Calculated properties

Within HSE06, a fluorine–boron defect pair (F$_{\mathrm{i}}$–B$_{\mathrm{Si}}$) in α-quartz silicon(IV) oxide (charge -1, spin 1/2, about C1 symmetry, nucleus: F with 1 Si at 1.64 Å, part of the defect, 2.36 Å from the atom with the most spin) (remark: in a test radical the isotropic part was over 25% off the all-electron value) is found to have a principal fluorine-19 hyperfine coupling closest to zero of -6.49 MHz, a ¹⁹F principal hyperfine coupling constant (intermediate in magnitude) of -8.68 MHz, a ¹⁹F principal hyperfine coupling constant (largest in magnitude) of 19.3 MHz and a core-electron contribution A$_{1c}$ to the ¹⁹F Fermi contact term of -3.93 MHz.